Calculated properties

Crystal	Symmetry	System	Theory	Net moment [μB per atom]
niobium vanadium selenide (Nb3VSe8)	P3m1	shear strain of +3.38% between the [0001] and [1-100] directions	RPBE	0.1
barium manganese oxide (BaMn4O8)	R-3m	-	MS2	0.8
MnFe2CoPt8	Pmm2	on the lattice of MnFe2CoNi8	GGA-PBE	1.0
lutetium vanadium chromium oxide (Lu2VCrO6)	P4/mmm	-	GGA-PBEsol	0.4